DFT results

| formula | space group | system | method | result |
|---|---|---|---|---|
| (100)-oriented TiGeO4 surface | C2/m, monoclinic | d_slab = 14.0 Å | HSE06 hybrid DFT | mean distance to the nearest neighbour 1.875 Å; distance between the film's outermost nuclei 12.50 Å; shortest distance between two atoms 1.821 Å |
| TlHoSe2 | R-3m, rhombohedral | - | MGGAC | net moment 1.00 μB per atom |
| (100)-oriented Ni2Pt3Co surface | C2/m, monoclinic | d_slab = 6.5 Å | r²SCAN+rVV10 | calculated band gap 0.00 eV |
| Hg3Cd4S6Se | P1, triclinic | - | r2SCAN meta-GGA | lattice constant a 4.201 Å; lattice constant b 9.369 Å; lattice constant c 10.28 Å |